Calculations on the reaction F(g) → F(surface) on HfN (100) surface, bare before adsorption, with 4.9 × 10¹⁴ F atoms/cm² adsorbed (0.81 nm² cell) with r2SCAN+rVV10 (remark: not checked against measurements; r2SCAN+rVV10's magnetism here may be an artefact) yield an average reaction energy from zero to this coverage of -6.36 eV.
With RPBE//r2SCAN+rVV10, we obtain for the reaction 1/2 O2(g) → O(surface) on initially bare cubic TaN(100), after adsorbing 5.2 O per nm² (0.77 nm² cell) (remark: not checked against measurements; a rebuilt layer, which a real surface needn't reach; the starting surface has a lower form) an average reaction energy from zero to this coverage of -3.83 eV and a mean ΔE_rxn from 2.6 nm⁻² up to this coverage of -4.06 eV.
With DFT-HSE06, we obtain for W on In's site next to a vacancy of Ga in InGaZnO4 (P2/m) (Ga and Zn ordered in rows, charge -1, spin 1/2, on the In site with 6 O at a mean 2.19 Å, about C1 symmetry, nucleus: Zn with 4 O at 1.96 to 2.01 Å, 3.62 Å from the atom with the most spin) (remark: sensitive to the k-mesh; the isotropic part lacks core polarization) a ⁶⁷Zn principal hyperfine coupling constant (smallest in magnitude) of 4.82 MHz, a ⁶⁷Zn HFC tensor eigenvalue of intermediate magnitude of 4.87 MHz and a zinc-67 hyperfine interaction along the principal axis of strongest coupling of 5.69 MHz.
With r2SCAN+rVV10, we obtain for the reaction SiHCl3(g) → SiHCl2* + Cl* (dissociative adsorption; SiHCl2 goes to the Ge atom and Cl to the B atom) at the two atoms of one dimer (bare Ge and bare B) on H-terminated Ge(001)-(2×1) except at the reaction site (2.56 nm² cell) (remark: this method missed its lab check on barriers) an activation energy from the adsorbed state of 0.46 eV, a transition-state energy relative to the separated reactants of 0.08 eV and an overall activation energy, largest rise from any state to a later one of 0.46 eV.
Calculations on an O atom (bonded to 2 In and 2 Zn; 2.29 Å from the defect) at interstitial H (charge +1; as a hydroxyl; nearest metals Zn at 2.4 Å, Zn at 2.4 Å, Zn at 2.5 Å, Zn at 2.6 Å and In at 2.8 Å) in amorphous In-Zn oxide (In:Zn = 1:2) with HSE06 on r2SCAN geometries (remark: such values missed their lab check; a learned potential made the glass) yield a NQCC C_Q for ¹⁷O of 1.77 MHz.
With DFT-r2SCAN, we obtain for Gd on C's site in C (Fd-3m) (neutral, 1 unpaired electron) (remark: its structure depends on the supercell's size) a Gd-C bond length (2 nearest C atoms) of 1.97 angstrom, a 3rd shortest Gd–C interatomic distance of 2.04 angstrom and a separation between gadolinium and its 4th closest neighboring carbon atom of 2.06 angstrom.
With r2SCAN+rVV10, we obtain for the reaction Al* + F* + Hacnac(g) → Al(acnac)* + HF(g) (acnac = 4-iminopent-2-en-2-olate) at a top Al atom (originally bonded to 3 F and 3 O) on fluorinated α-Al2O3(0001), with 10.2 F per nm² (in a rebuilt form of the surface, 1.37 nm² cell) (remark: not checked against measurements; the surface has many rebuilt forms, and lower ones may exist) a reaction energy of ligand uptake of -1.87 eV.
Calculations on one HF molecule in GeS2 in the amorphous state (at one cell's lowest site, centred 3.04 Å from the nearest atom of the undisturbed glass, closest contacts H to S 2.14 Å and F to S 3.04 Å, at rest) with r2SCAN+rVV10 (remark: a learned potential made the glass) yield a net AIM charge on the molecule of -0.06 e, a molecular bond length of 0.954 angstrom, a largest shift in position of a host atom of 0.07 angstrom and a ΔE_strain of the amorphous host of 0.03 eV.
Calculations on OH adsorbed on Ir(100) (1.19 nm² cell) with r2SCAN+rVV10//rev-vdW-DF2 (remark: at best metastable in rev-vdW-DF2) yield an E_form per adsorbate (mean, 15.1 nm⁻², reference states H2O(g), H2(g)) of -0.07 eV.
Calculations on the band of the bend of CH bonded to two C and O (mixed with the umbrella of CH3 bonded to C; 2 modes per cell) at the reacting site after the step O-SiMe3* + AlMe2(OiPr) → O-AlMe(OiPr)* + SiMe4 (earlier: SiMe3(NMe2) binds at O-H and loses NMe2 as HNMe2) on α-cristobalite SiO2(101) with a single-silanol density of 4.9 nm⁻² (1.6 nm² cell) with DFT-PBEsol (remark: such values missed their lab check in r2SCAN+rVV10; the product may have lower forms) yield a harmonic vibrational frequency (intensity-weighted average) of 1312 cm-1.
With LC-ωPBE-D3(BJ)/SMD//B3LYP-D4, we obtain for the Si-O hydrolysis step in acidic wet etching of low-k OSG (modeled by the Si(CH3)F2-OSiH3 cluster) with aqueous H3O⁺ (3 further explicit waters, etchant at 1 mol/L, a second alternative to the lowest path found, associative path) (remark: this method missed its lab check; probably too high, as the hydronium must stay beside the bond) a Gibbs free energy barrier at 25 °C (largest rise from the reactants or any preceding minimum) of 99.8 kJ mol⁻¹.
With DFT-HSE06, we obtain for a Si vacancy with 2 added H atoms near the HfO2/Si(001) interface (3.1 Å into the Si from interface 1, the upper (001) face of Si against HfO2) (remark: one site in one model; this method missed its lab check) a Fermi contact coupling of 29Si at the atom carrying the most spin, charge state +1 of -95.1 MHz.
With r2SCAN with a full core hole, we obtain for an O atom (neighbours In at 2.01 Å (which has 5 O), In at 2.08 Å (6 O); 3.85 Å from the defect) at an O vacancy (charge +2; the missing O was bonded to 2 In and 1 Ga; nearest metals Ga at 1.3 Å, In at 2.4 Å, In at 2.5 Å, Zn at 2.9 Å and In at 3.3 Å) in amorphous In-Ga-Zn-O (In:Ga:Zn = 10:1:1) (remark: such values missed their lab check; a learned potential made the glass; includes a lasting rearrangement of the glass) a ΔE_onset (O K-edge XAS, relative to the same atom without the defect) of -1.14 eV and an O K-edge XANES centroid shift (same atom, with defect minus without) of -0.21 eV.
Calculations on P on C's site next to a vacancy of C in 4H-SiC (P63mc) (on the hexagonal site of C and the hexagonal site of C, net spin 1 μB at charge 0 and 0 μB at charge -1) with HISS + one-dimensional multiphonon theory with HSE06 coupling (remark: one charge is never the lowest (negative U); such values missed their lab check badly, and real capture can be far faster) yield an electron capture cross section by direct multiphonon emission at 300 K for the defect in charge state 0 of 9.2e-16 cm².
With r2SCAN+rVV10, we obtain for a regular Si-O bond near the interface of SiO2 on Si(001) (0.7 Å into the amorphous SiO2 from interface 1, total charge 0, reaction: Si-O + NH3 → Si-NH2 + H-O) (remark: one path at one site in one model; the bonds that change differ from those named; not checked against measurements) an energy of reaction (final minus initial state) of 1.64 eV.
Calculations on the complex formed by a F dopant on an O site and a N dopant on an O site in rutile tin(IV) oxide (charge +1, spin 1/2, about C2v symmetry, nucleus: Sn with 4 O at 2.01 to 2.05 Å, 1 N at 2.09 Å and 1 F at 2.24 Å, 2.09 Å from the atom with the most spin, mean of 2 alike) with DFT-HSE06 (remark: the isotropic part lacks core polarization) yield an isotropic ¹¹⁹Sn hyperfine coupling constant A_iso of 430 MHz and an A_dip(¹¹⁹Sn) (A∥ = A_iso + 2A_dip) of 10.1 MHz.